Simulation summary

Formula	Space group	System	Method	Remark	Calculated band gap [eV]
RaSrAs₂	#189	start: r²SCAN	GW (G₀W₀@r2SCAN)	-	1.17
TaTc₂Ge	#225	-	r²SCAN	-	0.00
Na₂GeBr₄	#42	-	evGW0	-	4.15
Li3VS4	I-42m	-	HSE06	-	2.62
Li₂(NH₂)Br	#6	-	HSE06+D3	-	4.93
InTa2S4	Cm	-	r²SCAN	-	0.00
potassium telluride	#225	-	r2SCAN+rVV10	-	2.54
CaHg2O2	R-3m	-	G0W0 with spin-orbit coupling	-	2.26
NaBeH₃	#19	-	HSE06	-	6.29
MgBeC	#194	-	r²SCAN	-	0.71
Ba2MgMoN4	P3121	-	HSE06	-	3.32
Nd2TiO2Se3	C2221	-	HSE06	4f levels left out	1.13